Simulation summary

Formula & Space group & Functional & Result \\
\hline
In$_2$AlGaSe$_4$ & C2 & LDA & E$_f$ -0.5 eV/atom \\
Mg$_6$ZrO$_8$ & Fm-3m & MACE-MPA-0 (machine-learned potential) & volume per atom 11 Å³/atom \\